Simulation summary

1. Cu2ZnSnSeS3 in P1, (11-1) surface, ending in Se over CuZn, from the bulk band edges: HSE06 valence band maximum below the vacuum level 6.3 eV